DFT results

With r²SCAN+rVV10, we obtain for BI3 adsorbed on bare Cu(111) (coverage 1.14 per nm², intact) (remark: at best metastable, as a reacted form is lower in r2SCAN+rVV10) a shortest bond from adsorbate I to surface Cu of 2.75 Å, a shortest bond from adsorbate B to surface Cu of 2.15 Å and a largest change in B-I bond length on adsorption of 0.298 Å.